Calculated properties

[HISS] an In vacancy near the interface of Al2O3 on cation-terminated In0.5Ga0.5As(001), 3.3 Å into the In0.5Ga0.5As from interface 2, the lower cation-terminated (001) face of In0.5Ga0.5As against Al2O3, at a site bonded to 4 As (remark: one site in one model; one charge is only metastable; the defect moves or rebonds away from this site; the same calculation in HSE06 missed its lab check): transition level above valence band of In0.5Ga0.5As (+2/+1) = -0.33 eV